Relaxed structures from a DFT study of interstitial H near the interface of orthorhombic Hf0.5Zr0.5O2(100) on amorphous Al2O3

They can include metastable forms and reference structures, such as a clean host or a free molecule. Learned potentials proposed many of the starting structures, and made any amorphous part.

A periodic cell (Al54HHf25O181Zr25, net moment 1 μB), relaxed in r2SCAN:
286
Lattice="11.3069 0 0 0.0483 11.343 0 0 0 24.4208" pbc="T T T"
O 7.104 3.972 0.049
O 6.215 1.589 0.084
O 1.379 3.431 0.138
O 8.597 6.145 0.147
O 3.614 8.204 0.114
O 7.493 8.743 0.139
O 4.496 10.784 0.073
O 4.69 4.495 0.219
O 10.073 10.158 0.366
O 8.968 2.195 0.462
O 11.115 6.304 0.497
O 1.848 11.036 0.498
Zr 10.886 8.211 0.924
Zr 4.145 6.396 1.043
Zr 6.444 11.094 0.953
Zr 1.922 1.69 1.132
Zr 8.875 4.277 1.131
Hf 1.113 5.043 1.446
Hf 3.27 9.777 1.434
Hf 5.56 3.04 1.454
Hf 7.516 7.23 1.508
Hf 9.888 0.654 1.558
O 3.797 1.825 1.781
O 10.663 3.997 2.03
O 1.375 8.614 1.967
O 8.183 10.976 1.954
O 5.908 6.196 2.236
O 9.479 7.95 2.379
O 5.096 10.21 2.445
O 0.441 1.17 2.504
O 2.846 5.639 2.541
O 7.328 3.428 2.551
O 6.073 1.22 2.688
O 3.781 8.045 2.729
O 1.66 3.403 2.769
O 8.378 5.703 2.776
H 0.921 8.989 2.757
O 10.573 10.362 2.881
O 0.416 6.313 3.126
O 7.106 8.553 3.099
O 2.633 10.915 3.101
O 9.403 1.791 3.216
O 4.902 3.924 3.214
Zr 4.361 0.634 3.727
Zr 8.829 9.684 3.716
Zr 11.159 2.922 3.789
Zr 6.609 5.134 3.872
Zr 2.149 7.338 3.856
Hf 7.566 1.852 4.081
Hf 3.11 4.057 4.129
Hf 9.907 6.374 4.075
Hf 5.326 8.643 4.09
Hf 0.803 10.993 4.133
O 0.957 8.877 4.506
O 3.16 2.004 4.604
O 10.001 4.354 4.646
O 7.731 11.129 4.609
O 5.429 6.609 4.684
O 2.451 5.803 5.15
O 9.244 8.111 5.071
O 4.689 10.383 5.11
O 0.135 1.331 5.162
O 6.948 3.543 5.189
O 5.798 1.309 5.344
O 1.33 3.567 5.401
O 8.11 5.848 5.37
O 3.565 8.114 5.391
O 10.405 10.389 5.43
O 8.837 2.022 5.832
O 4.365 4.275 5.84
O 11.176 6.581 5.787
O 6.631 8.843 5.781
O 2.086 11.084 5.835
Zr 1.961 1.804 6.443
Zr 8.752 4.09 6.429
Zr 4.251 6.357 6.442
Zr 11.016 8.644 6.402
Zr 6.515 10.91 6.397
Hf 0.97 5.14 6.747
Hf 7.776 7.432 6.715
Hf 9.98 0.621 6.751
Hf 5.51 2.861 6.764
Hf 3.266 9.699 6.752
O 6.109 6.249 7.239
O 1.556 8.553 7.243
O 3.807 1.705 7.285
O 10.599 3.981 7.29
O 8.344 10.801 7.283
O 2.747 5.647 7.722
O 9.548 7.947 7.746
O 0.472 1.102 7.761
O 7.277 3.411 7.778
O 5.073 10.183 7.803
O 6.189 1.141 8.009
O 8.474 5.672 7.99
O 3.914 7.951 8.007
O 10.68 10.192 8.024
O 1.627 3.386 8.058
O 7.17 8.5 8.445
O 9.408 1.776 8.483
O 4.908 3.987 8.485
O 0.384 6.284 8.45
O 2.685 10.784 8.491
Zr 6.641 5.165 9.025
Zr 2.134 7.379 9.015
Zr 4.416 0.56 9.057
Zr 11.119 2.861 9.07
Zr 8.855 9.715 9.081
Hf 0.834 10.825 9.311
Hf 7.611 1.861 9.425
Hf 3.116 3.993 9.384
Hf 9.896 6.395 9.362
Hf 5.395 8.58 9.416
O 5.373 6.536 9.823
O 3.179 1.946 9.928
O 0.933 8.8 9.896
O 7.722 11.182 9.949
O 10.071 4.371 9.997
O 0.173 1.192 10.337
O 2.445 5.725 10.251
O 7.018 3.598 10.367
O 9.312 8.112 10.422
O 4.721 10.323 10.548
O 8.071 5.897 10.554
O 10.315 10.436 10.637
O 5.744 1.378 10.706
O 1.314 3.477 10.732
O 3.525 8.057 10.673
O 6.8 8.902 10.999
O 8.89 2.03 11.171
O 4.359 4.23 11.22
O 11.135 6.608 11.184
O 2.092 10.898 11.205
Zr 1.888 1.547 11.542
Zr 4.109 6.274 11.647
Zr 11.076 8.761 11.646
Zr 8.632 4.169 11.665
Zr 6.526 10.877 11.686
Hf 0.812 5.054 11.896
Hf 7.893 7.432 11.964
Hf 3.41 9.544 12.12
Hf 10.024 0.618 12.166
Hf 5.346 2.736 12.216
O 5.917 6.862 12.336
O 10.464 4.125 12.665
O 2.359 5.926 12.749
O 8.456 10.689 12.708
O 3.438 1.973 12.768
O 1.515 8.539 12.796
O 0.39 1.637 12.958
O 7.097 3.415 12.981
O 8.339 5.727 13.11
O 9.688 8.096 13.131
O 11.118 10.36 13.124
O 6.109 0.941 13.213
O 5.217 9.793 13.236
O 3.821 7.709 13.443
O 7.402 8.263 13.847
O 9.42 1.985 13.92
O 1.372 3.875 13.926
Al 5.635 7.83 13.889
O 2.875 10.464 13.904
Al 10.967 2.977 13.954
Al 2.111 7.176 14.049
O 4.41 3.829 14.122
Al 8.685 9.524 14.075
Al 2.903 2.909 14.183
Al 1.208 9.931 14.187
Al 7.908 2.735 14.368
O 0.316 6.379 14.472
Al 7.678 5.75 14.742
Al 10.184 7.365 14.731
Al 6.402 0.333 14.829
O 5.932 6.097 14.781
Al 4.226 9.961 15.002
Al 4.477 5.194 15.189
O 1.583 8.441 15.291
O 7.787 10.563 15.267
O 8.08 4.152 15.428
Al 0.966 4.968 15.403
O 2.758 5.836 15.373
O 10.034 9.057 15.412
O 6.987 1.816 15.503
O 5.263 8.523 15.503
O 2.385 2.109 15.56
O 10.805 3.876 15.596
O 0.781 10.99 15.637
O 8.931 6.603 15.736
O 5.079 11.328 15.818
Al 1.686 0.903 16.499
O 3.241 9.955 16.529
Al 11.018 9.977 16.58
Al 9.367 3.993 16.651
O 4.446 4.887 16.943
Al 2.216 8.655 16.942
Al 6.117 8.144 16.995
Al 8.212 10.306 16.959
Al 7.323 1.981 17.193
O 1.161 5.241 17.228
O 9.074 2.33 17.264
O 7.86 8.627 17.329
O 6.648 6.447 17.39
O 9.818 10.915 17.446
Al 2.924 5.677 17.452
Al 4.353 11.002 17.494
Al 8.552 6.875 17.616
O 0.489 1.408 17.732
O 7.297 0.291 17.771
O 3.094 7.398 17.766
O 0.717 9.179 17.807
O 2.813 0.655 17.862
O 6.452 3.214 17.927
Al 5.939 4.852 17.89
O 5.363 9.423 17.928
O 8.982 5.079 17.991
Al 10.13 1.222 18.168
O 10.309 7.149 18.29
Al 0.223 5.86 18.604
O 5.053 0.237 19.056
Al 1.649 1.113 19.16
O 3.106 5.369 19.287
Al 0.05 8.352 19.294
Al 6.91 0.1 19.491
O 1.216 7.017 19.488
Al 4.998 9.271 19.614
O 10.172 2.122 19.741
O 1.664 2.868 19.731
O 5.827 4.944 19.66
O 7.896 6.814 19.652
Al 3.056 7.268 19.741
O 10.845 4.748 19.791
O 3.21 9.232 19.818
Al 9.045 5.161 19.934
O 4.972 7.518 19.866
O 0.522 11.22 19.968
O 8.749 0.175 20.063
O 9.822 8.949 20.098
Al 3.039 3.91 20.233
O 6.8 1.653 20.34
O 4.431 2.852 20.319
O 8.123 3.743 20.349
Al 6.242 6.457 20.339
Al 4.42 1.103 20.443
Al 0.067 3.2 20.395
O 6.453 9.999 20.399
O 2.743 0.578 20.514
Al 6.262 3.392 20.464
Al 8.585 1.991 20.625
Al 2.053 10.265 20.736
Al 10.249 10.63 20.653
Al 8.793 7.748 20.9
O 0.806 8.967 20.951
O 9.352 6.172 21.509
O 3.045 7.198 21.806
O 2.492 4.333 21.924
O 4.987 0.346 21.97
O 0.202 2.761 22.102
O 6.414 6.263 22.069
O 7.874 8.645 22.083
Al 6.274 10.371 22.129
O 6.226 3.524 22.281
O 8.731 2.045 22.388
O 0.455 6.413 22.43
Al 0.259 8.175 22.41
O 2.82 10.117 22.387
O 10.318 10.524 22.402
Al 2.113 5.941 22.644
O 5.336 8.905 22.558
Al 3.615 8.573 22.8
Al 1.778 3.006 22.894
Al 3.623 0.171 23.114
Al 6.634 7.787 23.113
Al 10.04 6.018 23.264
O 9.979 8.007 23.311
O 2.735 1.642 23.37
Al 7.303 2.499 23.398
Al 10.17 2.478 23.4
Al 6.044 4.983 23.401
Al 8.847 9.619 23.414
O 7.444 10.888 23.352
O 9.955 4.238 23.683
O 0.91 9.004 23.791
Al 0.277 10.717 23.831
O 11.155 1.13 24.224
O 5.929 6.701 24.329
O 2.41 5.866 24.38

A periodic cell (Al54HHf25O181Zr25, net moment 1 μB), relaxed in r2SCAN:
286
Lattice="11.3069 0 0 0.0483 11.343 0 0 0 24.4208" pbc="T T T"
O 6.147 1.593 0.035
O 7.133 3.945 -0.002
O 1.377 3.453 0.147
O 3.627 8.165 0.108
O 7.533 8.699 0.105
O 4.712 4.475 0.227
O 8.631 6.126 0.155
O 4.349 10.852 0.165
O 10.03 10.083 0.347
O 9.036 2.188 0.53
O 11.137 6.489 0.506
O 1.703 10.948 0.669
Zr 6.465 11.018 0.928
Zr 8.873 4.257 1.14
Zr 4.166 6.362 1.057
Zr 1.956 1.787 1.182
Zr 11.109 8.352 1.235
Hf 5.592 3.006 1.448
Hf 1.071 5.116 1.421
Hf 7.564 7.224 1.508
Hf 3.381 9.664 1.519
H 1.168 10.792 1.462
Hf 9.866 0.632 1.554
O 3.806 1.871 1.839
O 1.593 8.578 2.04
O 8.236 10.915 2.035
O 10.668 4.057 2.071
O 5.96 6.161 2.222
O 9.469 7.922 2.416
O 0.447 1.143 2.473
O 7.346 3.409 2.549
O 2.804 5.637 2.526
O 5.127 10.189 2.562
O 6.099 1.224 2.709
O 3.921 7.966 2.741
O 1.658 3.392 2.755
O 8.393 5.677 2.791
O 10.687 10.236 2.808
O 0.394 6.41 3.104
O 7.131 8.526 3.131
O 2.663 10.91 3.122
O 9.426 1.751 3.239
O 4.907 3.951 3.216
Zr 4.394 0.627 3.722
Zr 8.852 9.678 3.69
Zr 11.162 2.898 3.784
Zr 2.142 7.424 3.795
Zr 6.614 5.125 3.862
Hf 7.571 1.829 4.081
Hf 3.11 4.073 4.112
Hf 9.893 6.374 4.08
Hf 5.37 8.655 4.13
Hf 0.844 10.896 4.144
O 3.177 2.009 4.626
O 10.021 4.335 4.661
O 5.466 6.603 4.705
O 0.973 8.855 4.653
O 7.73 11.105 4.652
O 0.172 1.285 5.139
O 2.442 5.817 5.127
O 9.241 8.093 5.102
O 6.96 3.526 5.188
O 4.707 10.392 5.178
O 5.825 1.303 5.38
O 1.326 3.557 5.396
O 8.12 5.829 5.386
O 3.577 8.123 5.388
O 10.386 10.376 5.413
O 8.863 2.016 5.843
O 4.359 4.275 5.846
O 11.154 6.56 5.815
O 6.64 8.839 5.837
O 2.104 11.073 5.86
Zr 1.976 1.794 6.413
Zr 8.767 4.078 6.422
Zr 4.25 6.358 6.417
Zr 11.027 8.626 6.406
Zr 6.529 10.905 6.409
Hf 10 0.611 6.734
Hf 0.987 5.14 6.728
Hf 7.795 7.413 6.723
Hf 5.519 2.869 6.753
Hf 3.294 9.69 6.762
O 3.811 1.701 7.306
O 10.608 3.973 7.303
O 6.106 6.24 7.255
O 1.561 8.566 7.296
O 8.347 10.81 7.323
O 0.477 1.104 7.749
O 2.754 5.651 7.721
O 7.284 3.403 7.777
O 9.552 7.942 7.777
O 5.082 10.187 7.839
O 6.172 1.146 8.043
O 8.478 5.663 8
O 3.927 7.946 8.01
O 10.678 10.193 8.028
O 1.639 3.38 8.055
O 9.422 1.759 8.496
O 4.916 3.969 8.498
O 0.397 6.275 8.461
O 7.19 8.489 8.474
O 2.709 10.794 8.516
Zr 6.643 5.16 9.026
Zr 2.141 7.38 9.018
Zr 4.412 0.578 9.063
Zr 11.131 2.86 9.062
Zr 8.866 9.708 9.091
Hf 0.843 10.817 9.304
Hf 7.625 1.854 9.428
Hf 3.117 4.004 9.374
Hf 9.906 6.389 9.363
Hf 5.406 8.578 9.418
O 5.381 6.531 9.835
O 3.205 1.962 9.948
O 0.943 8.804 9.918
O 10.078 4.36 10.003
O 7.725 11.171 9.977
O 0.201 1.185 10.324
O 2.455 5.724 10.256
O 7.024 3.584 10.37
O 9.319 8.109 10.431
O 4.753 10.33 10.536
O 8.076 5.889 10.559
O 10.316 10.436 10.635
O 5.75 1.351 10.722
O 1.319 3.474 10.732
O 3.536 8.061 10.675
O 6.802 8.896 11.021
O 8.897 2.018 11.179
O 4.37 4.229 11.232
O 11.137 6.603 11.193
O 2.116 10.908 11.202
Zr 1.891 1.548 11.549
Zr 8.636 4.167 11.67
Zr 4.115 6.274 11.652
Zr 11.076 8.756 11.656
Zr 6.534 10.867 11.713
Hf 0.815 5.049 11.902
Hf 7.898 7.422 11.974
Hf 3.406 9.541 12.123
Hf 10.024 0.615 12.178
Hf 5.345 2.739 12.223
O 5.921 6.846 12.348
O 10.465 4.119 12.67
O 2.362 5.928 12.749
O 8.458 10.684 12.712
O 3.436 1.971 12.78
O 1.518 8.537 12.798
O 0.397 1.637 12.955
O 7.1 3.403 12.983
O 8.335 5.717 13.119
O 9.688 8.091 13.14
O 11.126 10.36 13.121
O 6.12 0.926 13.22
O 5.214 9.8 13.207
O 3.824 7.712 13.447
O 7.398 8.267 13.844
O 9.426 1.976 13.925
O 1.374 3.876 13.924
Al 5.638 7.814 13.899
O 2.873 10.459 13.903
Al 10.971 2.977 13.963
O 4.416 3.818 14.137
Al 2.113 7.171 14.058
Al 8.683 9.518 14.088
Al 2.901 2.907 14.199
Al 1.206 9.929 14.201
Al 7.917 2.737 14.376
O 0.315 6.375 14.476
Al 7.687 5.751 14.761
O 5.935 6.095 14.798
Al 10.186 7.364 14.751
Al 6.398 0.344 14.851
Al 4.219 9.96 15.008
Al 4.477 5.19 15.201
O 1.577 8.437 15.296
O 7.782 10.568 15.265
O 8.091 4.15 15.435
Al 0.969 4.967 15.411
O 2.761 5.836 15.367
O 10.034 9.064 15.411
O 6.975 1.837 15.505
O 5.271 8.535 15.499
O 2.353 2.117 15.572
O 10.807 3.871 15.603
O 0.769 10.994 15.639
O 8.924 6.615 15.746
O 5.058 11.338 15.81
Al 1.641 0.92 16.517
O 3.233 9.948 16.524
Al 11.011 9.981 16.591
Al 9.372 3.992 16.671
O 4.444 4.896 16.954
Al 6.112 8.159 17.006
Al 2.207 8.654 16.953
Al 8.203 10.315 16.962
Al 7.309 2.003 17.198
O 1.168 5.238 17.23
O 9.06 2.334 17.289
O 7.849 8.642 17.335
O 6.644 6.469 17.423
O 9.805 10.911 17.447
Al 2.923 5.677 17.476
Al 4.325 11.015 17.49
O 7.274 0.304 17.74
Al 8.553 6.894 17.669
O 0.446 1.404 17.755
O 3.086 7.399 17.78
O 0.716 9.192 17.817
O 2.767 0.639 17.866
O 6.427 3.221 17.949
Al 5.936 4.872 17.907
O 5.332 9.433 17.927
O 8.969 5.086 17.994
Al 10.087 1.207 18.221
O 10.33 7.16 18.241
Al 0.214 5.864 18.596
O 5.038 0.307 19.005
Al 1.619 1.104 19.177
O 3.093 5.365 19.304
Al 11.338 8.35 19.296
Al 6.869 0.12 19.453
O 1.202 7.016 19.497
Al 4.98 9.242 19.611
O 1.649 2.861 19.741
O 5.832 4.972 19.666
O 7.97 6.82 19.713
O 10.167 2.126 19.781
O 10.835 4.749 19.771
Al 3.044 7.259 19.769
Al 9.02 5.143 19.949
O 4.974 7.504 19.873
O 3.204 9.228 19.856
O 8.743 0.195 19.973
O 0.5 11.206 19.982
O 9.805 8.91 20.105
Al 3.028 3.895 20.237
O 4.42 2.844 20.29
O 8.092 3.708 20.305
Al 6.292 6.483 20.341
O 6.404 10.029 20.348
Al 4.417 1.095 20.437
O 6.777 1.634 20.371
Al 0.057 3.215 20.408
Al 6.242 3.392 20.419
O 2.733 0.572 20.525
Al 8.568 1.988 20.637
Al 10.201 10.601 20.609
Al 2.034 10.264 20.761
O 0.8 8.962 20.973
Al 8.897 7.7 21.136
O 9.302 5.988 21.56
O 3.015 7.194 21.811
O 2.502 4.288 21.939
O 4.986 0.32 21.962
O 7.714 8.695 22.024
O 0.181 2.763 22.113
O 6.391 6.275 22.076
Al 6.305 10.314 22.092
O 6.162 3.549 22.237
O 8.686 2.075 22.413
O 0.464 6.343 22.441
Al 0.274 8.096 22.396
O 2.756 10.136 22.445
O 10.179 10.583 22.353
Al 2.13 5.9 22.65
O 5.272 8.929 22.571
Al 3.568 8.579 22.815
Al 1.751 2.976 22.908
O 9.861 7.993 22.858
Al 3.648 0.176 23.113
Al 6.565 7.795 23.115
Al 7.178 2.49 23.315
Al 10.045 6.001 23.282
O 7.427 10.878 23.343
O 2.66 1.581 23.438
Al 10.147 2.47 23.42
Al 6.047 4.989 23.395
Al 8.801 9.572 23.379
Al 0.083 10.683 23.702
O 10.039 4.231 23.767
O 0.777 8.998 23.791
O 11.131 1.073 24.173
O 5.932 6.686 24.337
O 2.424 5.845 24.376

A periodic cell (Al54HHf25O181Zr25, net moment 1 μB), relaxed in r2SCAN:
286
Lattice="11.3069 0 0 0.0483 11.343 0 0 0 24.4208" pbc="T T T"
O 6.269 1.589 0.1
O 3.632 8.184 0.118
O 7.378 8.717 0.113
O 4.569 10.752 0.104
O 1.353 3.481 0.152
O 4.711 4.441 0.244
O 8.644 6.152 0.159
O 9.793 10.087 0.26
O 9.151 2.199 0.55
O 11.182 6.608 0.516
O 2.133 11.086 0.656
H 1.211 10.724 0.907
Zr 6.498 11.076 0.936
Zr 8.899 4.258 1.14
Zr 4.168 6.361 1.054
Zr 2.002 1.831 1.192
Zr 11.109 8.579 1.255
Hf 1.039 5.198 1.395
Hf 9.965 0.563 1.541
Hf 5.611 3.035 1.478
Hf 7.589 7.234 1.505
Hf 3.437 9.687 1.544
O 3.858 1.848 1.841
O 8.203 10.974 2.027
O 10.685 4.108 2.088
O 1.633 8.643 2.059
O 5.991 6.158 2.21
O 9.469 7.946 2.416
O 0.511 1.119 2.466
O 7.375 3.406 2.547
O 2.807 5.658 2.514
O 5.207 10.202 2.516
O 6.108 1.229 2.722
O 3.959 7.968 2.746
O 1.681 3.398 2.763
O 8.412 5.678 2.797
O 10.616 10.225 2.852
O 0.428 6.405 3.143
O 7.144 8.517 3.145
O 9.477 1.736 3.23
O 4.92 3.964 3.217
O 2.754 10.867 3.223
Zr 8.83 9.653 3.74
Zr 4.414 0.644 3.774
Zr 11.185 2.898 3.773
Zr 2.158 7.443 3.783
Zr 6.641 5.135 3.868
Hf 7.628 1.826 4.067
Hf 3.111 4.099 4.109
Hf 9.922 6.371 4.067
Hf 5.391 8.647 4.139
Hf 0.882 10.885 4.109
O 3.216 2.029 4.63
O 10.04 4.331 4.664
O 5.488 6.609 4.709
O 0.976 8.855 4.655
O 7.748 11.115 4.657
O 0.207 1.276 5.121
O 2.46 5.832 5.13
O 9.256 8.088 5.107
O 6.985 3.519 5.174
O 4.742 10.389 5.17
O 5.844 1.304 5.386
O 1.348 3.559 5.4
O 8.133 5.828 5.389
O 3.597 8.13 5.39
O 10.401 10.372 5.424
O 8.888 2.014 5.835
O 4.38 4.286 5.844
O 11.157 6.56 5.828
O 6.675 8.847 5.833
O 2.117 11.075 5.862
Zr 1.982 1.794 6.415
Zr 8.783 4.078 6.419
Zr 4.257 6.361 6.421
Zr 11.041 8.627 6.412
Zr 6.543 10.91 6.423
Hf 10.022 0.606 6.727
Hf 5.529 2.874 6.748
Hf 0.994 5.143 6.729
Hf 7.808 7.406 6.732
Hf 3.299 9.691 6.764
O 3.821 1.699 7.304
O 10.621 3.972 7.305
O 6.117 6.244 7.258
O 1.574 8.568 7.3
O 8.361 10.814 7.324
O 0.488 1.104 7.745
O 2.763 5.651 7.722
O 7.291 3.403 7.766
O 9.56 7.943 7.781
O 5.088 10.188 7.833
O 6.182 1.144 8.046
O 8.489 5.66 8.002
O 3.936 7.945 8.014
O 10.689 10.192 8.033
O 1.649 3.377 8.059
O 9.431 1.758 8.493
O 4.924 3.965 8.499
O 0.406 6.273 8.467
O 7.196 8.492 8.475
O 2.718 10.793 8.519
Zr 6.652 5.155 9.026
Zr 2.15 7.375 9.024
Zr 4.42 0.577 9.066
Zr 11.139 2.858 9.064
Zr 8.877 9.706 9.094
Hf 0.854 10.809 9.308
Hf 7.638 1.846 9.426
Hf 3.127 3.997 9.378
Hf 9.915 6.384 9.369
Hf 5.414 8.571 9.422
O 5.389 6.525 9.837
O 0.947 8.797 9.92
O 3.21 1.956 9.954
O 10.088 4.356 10.009
O 7.727 11.164 9.979
O 0.208 1.178 10.319
O 2.465 5.717 10.255
O 7.042 3.578 10.356
O 9.32 8.103 10.431
O 4.757 10.324 10.535
O 8.081 5.883 10.561
O 10.318 10.43 10.636
O 5.754 1.348 10.726
O 1.323 3.467 10.736
O 3.54 8.055 10.678
O 6.802 8.887 11.026
O 8.902 2.008 11.18
O 4.375 4.218 11.237
O 11.139 6.595 11.197
O 2.119 10.9 11.205
Zr 1.888 1.541 11.551
Zr 8.634 4.157 11.671
Zr 4.115 6.265 11.655
Zr 11.075 8.747 11.659
Zr 6.532 10.859 11.715
Hf 0.809 5.037 11.91
Hf 7.894 7.412 11.978
Hf 3.406 9.531 12.13
Hf 10.019 0.603 12.184
Hf 5.332 2.722 12.237
O 5.918 6.837 12.353
O 10.458 4.106 12.675
O 2.36 5.917 12.749
O 8.454 10.676 12.717
O 3.424 1.956 12.794
O 1.517 8.526 12.797
O 0.393 1.627 12.955
O 7.095 3.387 12.981
O 8.327 5.702 13.123
O 9.679 8.077 13.132
O 11.125 10.349 13.118
O 6.103 0.912 13.223
O 5.211 9.787 13.21
O 3.82 7.7 13.449
O 7.39 8.254 13.847
O 9.421 1.959 13.926
O 1.363 3.871 13.919
Al 5.632 7.806 13.906
O 2.867 10.446 13.908
Al 10.964 2.962 13.967
O 4.405 3.798 14.146
Al 2.107 7.16 14.057
Al 8.668 9.507 14.094
Al 2.884 2.895 14.209
Al 1.199 9.918 14.204
Al 7.913 2.722 14.375
O 0.304 6.362 14.473
Al 10.171 7.349 14.745
Al 7.679 5.73 14.765
O 5.928 6.079 14.799
Al 6.374 0.333 14.856
Al 4.202 9.95 15.025
Al 4.468 5.178 15.2
O 1.571 8.426 15.292
O 7.752 10.551 15.264
O 8.089 4.129 15.442
Al 0.953 4.954 15.411
O 2.752 5.826 15.366
O 10.021 9.049 15.395
O 6.96 1.827 15.498
O 5.257 8.524 15.509
O 2.303 2.123 15.58
O 10.799 3.849 15.608
O 0.749 10.984 15.634
O 8.909 6.604 15.743
O 5.029 11.34 15.815
Al 1.584 0.926 16.525
O 3.218 9.939 16.537
Al 10.979 9.977 16.581
Al 9.366 3.953 16.688
O 4.428 4.88 16.95
Al 6.086 8.147 17.025
Al 2.184 8.65 16.953
Al 8.159 10.3 16.965
Al 7.285 1.989 17.192
O 1.156 5.234 17.224
O 9.03 2.308 17.323
O 7.825 8.622 17.337
O 6.624 6.449 17.428
O 9.763 10.887 17.426
Al 2.911 5.675 17.462
Al 4.291 11.022 17.502
O 7.204 0.289 17.721
Al 8.539 6.874 17.662
O 0.378 1.381 17.763
O 3.076 7.397 17.768
O 0.69 9.189 17.805
O 2.722 0.641 17.864
Al 5.917 4.85 17.906
O 5.327 9.446 17.941
O 6.397 3.195 17.957
O 8.964 5.066 17.994
O 10.317 7.149 18.223
Al 10.02 1.158 18.296
Al 0.205 5.864 18.588
O 4.987 0.315 19.034
Al 1.558 1.104 19.168
O 3.079 5.371 19.291
Al 11.313 8.344 19.279
Al 6.819 0.142 19.442
O 1.19 7.027 19.484
Al 4.971 9.247 19.625
O 1.638 2.872 19.721
O 5.799 4.951 19.662
O 7.961 6.79 19.71
Al 3.034 7.264 19.75
O 8.769 0.252 19.822
O 10.173 2.167 19.816
O 10.833 4.768 19.78
O 3.187 9.23 19.846
O 4.971 7.504 19.852
Al 9.014 5.138 19.953
O 0.436 11.196 19.959
O 9.761 8.89 20.065
Al 3.019 3.901 20.219
O 4.398 2.834 20.292
O 8.063 3.718 20.31
Al 6.275 6.463 20.324
O 6.788 1.623 20.405
Al 0.068 3.244 20.426
Al 6.218 3.373 20.422
O 6.387 10.065 20.381
O 2.651 0.573 20.522
Al 4.325 1.093 20.461
Al 10.138 10.581 20.533
Al 8.573 2.017 20.639
Al 2.008 10.255 20.762
O 0.757 8.973 20.964
Al 8.89 7.672 21.131
O 9.302 5.974 21.57
O 2.999 7.206 21.792
O 2.505 4.311 21.919
O 4.887 0.351 21.991
O 7.676 8.612 22.018
O 0.212 2.789 22.128
O 6.342 6.231 22.054
Al 6.164 10.371 22.112
O 6.142 3.516 22.247
O 9.956 10.595 22.255
O 8.715 2.095 22.421
O 0.469 6.373 22.448
Al 0.264 8.12 22.406
O 2.764 10.12 22.43
O 5.233 8.899 22.508
Al 2.129 5.913 22.632
O 9.848 8.004 22.834
Al 3.547 8.571 22.813
Al 1.783 3.012 22.923
Al 6.495 7.759 23.079
Al 3.575 0.145 23.207
Al 7.205 2.507 23.304
Al 10.057 6.046 23.301
Al 8.655 9.534 23.328
O 7.336 10.87 23.326
Al 10.19 2.502 23.431
Al 6.024 4.965 23.39
O 2.753 1.669 23.453
Al 11.102 10.684 23.581
O 0.717 9.162 23.732
O 10.069 4.271 23.78
O 11.171 1.022 24.111
O 2.456 5.854 24.349
O 5.899 6.643 24.308
O 7.154 3.951 24.41
